Computed values

According to hybrid DFT (HSE06), Mn on Ga's site in wurtzite GaN (P63mc) (in its lowest form at each charge) (remark: not checked against measurements) has a change in defect formation energy at -1.5% volumetric strain under hydrostatic deformation, charge state -1, Fermi level at the VBM of 83 meV, a change in defect formation energy at +1.5% volumetric strain under hydrostatic deformation, charge state -1, Fermi level at the VBM of -84 meV, a ΔE_form (-2% biaxial strain, (001) plane, q = -1, EF at VBM) of 93 meV, a ΔE_form (+2% biaxial strain, (001) plane, q = -1, EF at VBM) of -269 meV, an E_form(ε = -1%) − E_form(ε = 0), uniaxial σ ∥ [100], q = -1, EF = EV, lowest-energy orientation of -20 meV and an E_form(ε = +1%) − E_form(ε = 0), uniaxial σ ∥ [100], q = -1, EF = EV, lowest-energy orientation of -58 meV. According to TASK, an O vacancy with added 2 H near the interface of amorphous SiO2 on amorphous InGaZnO4 (model 2) (1.2 Å into the amorphous InGaZnO4 from interface 1) (remark: one site in one model; a metastable level in HSE06; the glass itself may hold the carrier; the passivant doesn't stay bonded at the defect; includes a wider rearrangement of the stack; the same calculation in HSE06 missed its lab check) has a (+3/+2) charge transition level above the a-InGaZnO4 VBM of 0.45 eV. At the DFT (r2SCAN) level, the Y adatom on Y-terminated CrB-type YSi(010) (ideal cut, lowest-energy termination) (remark: this method missed its lab check on pure metals' adatoms; uses lower magnetic states in which it wasn't relaxed; this ideal face wouldn't be stable in equilibrium) shows a diffusion barrier Em along [001] of 0.57 eV, an Arrhenius activation energy for diffusion (formation + migration) in direction [001], stoichiometric material at 300 °C of 3.00 eV, a migration barrier across [001] of 1.29 eV and a Q⊥ (E_f + Em) for diffusion perpendicular to [001], stoichiometric crystal at 300 °C of 3.73 eV. According to HSE06 on r2SCAN geometries, a Ga atom (bonded to 4 O; to 5 O without the defect; 3.45 Å from the defect) at an O vacancy holding one H (charge +1; as H on metal; the missing O was bonded to 2 Ga and 2 Zn; nearest metals Ga at 1.9 Å, Zn at 2.0 Å, Zn at 2.3 Å, Ga at 2.4 Å and Ga at 3.2 Å) in amorphous Ga-Zn mixed oxide with a molar Ga-to-Zn ratio of 5:1 (remark: such values missed their lab check; a learned potential made the glass) has a ⁷¹Ga quadrupole coupling C_Q (eQV_zz/h) of 17.6 MHz. According to HSE06 on r2SCAN geometries, an O atom (bonded to 3 Ga; 1.71 Å from the defect) at interstitial H (charge +1; as a hydroxyl; nearest metals Ga at 2.3 Å, Ga at 2.6 Å, In at 2.7 Å, Ga at 2.9 Å and Ga at 3.1 Å) in low-density non-crystalline InGaZnO4 (mass density 4.75 g/cm³) (remark: such values missed their lab check; a learned potential made the glass; includes a lasting rearrangement of the glass) has an electric quadrupole coupling constant C_Q of the O-17 nucleus of 4.66 MHz. At the DFT (LDA) level, rock-salt MgO with 4 Ca for Mg in 16 formula units (one quasi-random cell, stress-free, space group P1, pseudocubic axes a ≤ b ≤ c, single domain at 0 K and fixed strain) (remark: the same calculation in r2SCAN+rVV10 missed its lab check; r2SCAN+rVV10 misses the rise in permittivity seen in real (Be,Mg)O films) shows an orientationally averaged static dielectric constant of 13.8, a static k-value in the a direction of 12.8, a static relative permittivity along the b axis of 13.5 and a static permittivity εc of 15.0. At the harmonic transition-state theory on RPBE//rev-vdW-DF2 level, CH3CHC(O)CHCHCHCH(a) → CH3CHC(O)CHCHCHC(a) + H(a) on the Ir(111) facet shows a log10 k_fwd (s⁻¹) at 200 °C of 8.4, a log10 k_fwd (s⁻¹) at 300 °C of 9.2, a log10 k_fwd (s⁻¹) at 400 °C of 9.8 and a log₁₀(k_−1/s⁻¹), reverse step, per site with θ = 1 for each reacting adsorbate, T = 300 °C of 7.8. According to scalar-relativistic r2SCAN, a neutral Al atom interacting with a neutral Ag atom in vacuum (lowest-lying state found, rV(r)/(Z_1Z_2) in atomic units) (remark: not checked against measurements) has an interatomic screening function at 0.5 Å separation of 0.0658, an interatomic screening function at 0.6 Å separation of 0.0450, an interatomic screening function at 0.7 Å separation of 0.0320, an interatomic screening function at 0.8 Å separation of 0.0232, an interatomic screening function at 0.9 Å separation of 0.0166 and an interatomic screening function at 1 Å separation of 0.0115.